DFT results

* elementary step cyclo[C(CHC)CHCHCHCH]* → cyclo[C(CHC)CCHCHCH]* + H* on the Ru(0001) surface: harmonic transition-state theory on r2SCAN+rVV10//rev-vdW-DF2 (remark: the same calculation in rev-vdW-DF2 missed its lab check on barriers) log10(k_f/s⁻¹) at 200 °C 0.8, log10(k_f/s⁻¹) at 300 °C 3.0, log10(k_f/s⁻¹) at 400 °C 4.5, 300 °C reverse rate constant per site at unit coverages, log10(k/s⁻¹) 7.1